Formula, Case, Method, Remark, Result
Si–N bond rupture upon H3PO4 attack on the silicon nitride model compound Si(NH2)3-NHSiH3 in aqueous media, "associative attack at 1 molar etchant, with 3 more water molecules included explicitly", ωB97M-V/SMD//B3LYP-D4, this method missed its lab check, "relative Gibbs energy of the pre-reactive complex (25 °C, separated reactants as zero) -8.9 kJ mol⁻¹; free energy of the Si–O bond-forming transition state TS1 relative to the isolated reactants at 25 °C 7.8 kJ mol⁻¹; free energy of intermediate 1 (adduct) at 25 °C with respect to the separated reactants -37.1 kJ mol⁻¹; ΔG(TS2, 2 H transfers) vs. separated reactants at 25 °C -17.3 kJ mol⁻¹; relative Gibbs energy of the adduct INT2 (25 °C, separated reactants as zero) -66.6 kJ mol⁻¹; Gibbs free energy of TS3 (2 H transfers) relative to the separated reactants at 25 °C -9.6 kJ mol⁻¹"
Si-Si bond cleavage in Si(SiH3)2F-SiH3 (a cluster model of silicon) by HF in aqueous solution, "associative attack at 1 molar etchant, with 3 more water molecules included explicitly", ωB97M-V/C-PCM//B3LYP-D4, this method missed its lab check, "relative Gibbs energy of the pre-reactive complex (25 °C, separated reactants as zero) 30.1 kJ mol⁻¹; ΔG(INT) vs. separated reactants (adduct, 25 °C) 51.3 kJ mol⁻¹; Gibbs free energy of the product complex relative to the separated reactants at 25 °C -75.3 kJ mol⁻¹"
aqueous acid attack by H3O⁺ on cluster-modeled Ta2O5 (TaO(OH)2-OTaO(OH)2) with hydrolytic Ta-O bond rupture, "1 further explicit water, etchant at 1 mol/L, hydrolysis", ωB97M-V/SMD//B3LYP-D4, "this method missed its lab check; includes the metal's uptake of water; the metal may hold too few waters; with so few waters the separated reactants lie too high, so the etchant seems too reactive; forms with a further bridge, which can be much lower, were left out", "relative Gibbs energy of the pre-reactive complex (25 °C, separated reactants as zero) -58.8 kJ mol⁻¹; Gibbs free energy of the product complex relative to the separated reactants at 25 °C -0.6 kJ mol⁻¹"
aqueous cleavage of the Si-Ge bond of Si(OSiH3)(GeH3)2-GeH3 (a cluster model of SiGe under its native oxide) by HF, "associative attack at 1 molar etchant, with 3 more water molecules included explicitly", PBE0-D3(BJ)/SMD//B3LYP-D4, this method missed its lab check, "relative Gibbs energy of the pre-reactive complex (25 °C, separated reactants as zero) 25.5 kJ mol⁻¹; first transition-state Gibbs energy referenced to infinitely separated reactants (silicon–fluorine bond formation and 2 hydrogen transfers, 25 °C) 70.3 kJ mol⁻¹; ΔG(INT) vs. separated reactants (adduct, 25 °C) 67.0 kJ mol⁻¹; Gibbs free energy ΔG at 25 °C of the second transition state, in which the Si–Ge bond breaks and H is transferred, referenced to infinitely separated reactants 86.3 kJ mol⁻¹; Gibbs free energy of the product complex relative to the separated reactants at 25 °C -31.8 kJ mol⁻¹"
Si-Si cleavage by aqueous HF/HCl in silicon modeled as the SiH(SiH3)2-SiH3 cluster, "direct reaction with 1 M pre-associated etchant without forming an adduct, 3 extra explicit solvent waters", ωB97M-V/SMD//B3LYP-D4, this method missed its lab check, "relative Gibbs energy of the pre-reactive complex (25 °C, separated reactants as zero) 27.9 kJ mol⁻¹; ΔG‡ relative to separated reactants (Si-F forming, Si-Si breaking, 2 H transfers, 25 °C) 129.5 kJ mol⁻¹; Gibbs free energy of the product complex relative to the separated reactants at 25 °C -54.8 kJ mol⁻¹"
aqueous cleavage of the Si-Cl bond of Si(SiH3)3-Cl (a cluster model of silicon after a halogen's etch) by water (helped by F⁻), "1 M etchant, +3 explicit H2O, direct reaction, no adduct formed", ωB97M-V/SMD//B3LYP-D4, this method missed its lab check, "relative Gibbs energy of the pre-reactive complex (25 °C, separated reactants as zero) 24.2 kJ mol⁻¹; Gibbs free energy of the product complex relative to the separated reactants at 25 °C -14.5 kJ mol⁻¹"
aqueous Si–Si hydrolysis of the silicon model cluster Si(OH)3–SiH2OH, "3 additional explicit water molecules, pure water, associative mechanism", r2SCAN-D4/SMD//B3LYP-D4, this method missed its lab check, "relative Gibbs energy of the pre-reactive complex (25 °C, separated reactants as zero) -4.5 kJ mol⁻¹; free energy of intermediate 1 (adduct) at 25 °C with respect to the separated reactants 73.1 kJ mol⁻¹; relative Gibbs energy of the adduct INT2 (25 °C, separated reactants as zero) 42.5 kJ mol⁻¹; Gibbs energy of the third transition state relative to the separated reactants (Si-Si breaks and H transfer, 25 °C) 98.9 kJ/mol; Gibbs free energy change ΔG from the free reactants to the 3rd intermediate (bond broken, central atom bearing a new group) at 25 °C 57.3 kJ mol⁻¹; fourth transition-state free energy with respect to infinitely separated reactants (3 hydrogen transfers, 25 °C) 54.0 kJ mol⁻¹"
"HF-induced Si-Br cleavage in Si(SiH3)3-Br (halogen-etched Si cluster model, aqueous)", "no further explicit waters, etchant at 1 mol/L, direct path with no adduct", ωB97M-V/SMD//B3LYP-D4, this method missed its lab check, "relative Gibbs energy of the pre-reactive complex (25 °C, separated reactants as zero) 24.1 kJ mol⁻¹; Gibbs energy of activation Δ‡G at 25 °C referenced to the separated reactants (Si–F bond making, Si–Br bond breaking, hydrogen transfer) 148.7 kJ mol⁻¹; Gibbs free energy of the product complex relative to the separated reactants at 25 °C 15.9 kJ mol⁻¹"
oxidation of the SiGe model compound SiH2(GeH3)–H at the Si–H bond with HO2⁻ in aqueous solution, "3 additional explicit water molecules, 1 M etchant, stepwise oxidation", ωB97M-V/SMD//B3LYP-D4, this method missed its lab check, "relative Gibbs energy of the pre-reactive complex (25 °C, separated reactants as zero) 17.3 kJ mol⁻¹; free energy of the Si–O bond-forming transition state TS1 relative to the isolated reactants at 25 °C 32.4 kJ mol⁻¹; ΔG(INT) vs. separated reactants (adduct, 25 °C) 12.4 kJ mol⁻¹; Gibbs free energy of the product complex relative to the separated reactants at 25 °C -417.0 kJ mol⁻¹"
F⁻-induced Si–O bond scission of Si(OH)F2-OH in water, "associative attack at 1 molar etchant, with 3 more water molecules included explicitly", ωB97M-V/C-PCM//B3LYP-D4, this method missed its lab check, "relative Gibbs energy of the pre-reactive complex (25 °C, separated reactants as zero) -2.0 kJ mol⁻¹; free energy of the Si–F bond-forming transition state TS1 relative to the isolated reactants at 25 °C 12.8 kJ mol⁻¹; free energy of intermediate 1 (adduct) at 25 °C with respect to the separated reactants -19.4 kJ mol⁻¹; ΔG_TS2 relative to the free reactants (Si-O bond forming, T = 25 °C) 15.9 kJ mol⁻¹; relative Gibbs energy of the adduct INT2 (25 °C, separated reactants as zero) 14.7 kJ mol⁻¹; Gibbs free energy of TS3 (2 H transfers) relative to the separated reactants at 25 °C 45.5 kJ mol⁻¹"
aqueous cleavage of the Si-N bond of Si(NH2)3-NH2 (a cluster model of silicon nitride) by NH2OH (by its O), "associative attack at 1 molar etchant, with 3 more water molecules included explicitly", ωB97M-V/SMD//B3LYP-D4, this method missed its lab check, "relative Gibbs energy of the pre-reactive complex (25 °C, separated reactants as zero) 13.6 kJ mol⁻¹; free energy of the Si–O bond-forming transition state TS1 relative to the isolated reactants at 25 °C 63.3 kJ mol⁻¹; ΔG(INT) vs. separated reactants (adduct, 25 °C) -0.6 kJ mol⁻¹; ΔG‡(TS2) with respect to the separated reactants for Si–N bond scission at 25 °C 3.8 kJ mol⁻¹; Gibbs free energy of the product complex relative to the separated reactants at 25 °C -42.7 kJ mol⁻¹"
aqueous cleavage of the Sn-O bond of Sn(OH)3-OSn(OH)2CH3 (a cluster model of a tin-oxo resist) by acid hydrolysis with H3O⁺, "hydrolytic pathway, 1 M etchant, 3 added explicit waters", LC-ωPBE-D3(BJ)/SMD//B3LYP-D4, "this method missed its lab check; includes the metal's uptake of water; the metal may hold too few waters; forms with a further bridge, which can be much lower, were left out", "relative Gibbs energy of the pre-reactive complex (25 °C, separated reactants as zero) -50.4 kJ mol⁻¹; free energy barrier to Sn–O bond breaking measured from the isolated reactants at 25 °C 7.7 kJ mol⁻¹; Gibbs free energy of the product complex relative to the separated reactants at 25 °C -34.4 kJ mol⁻¹"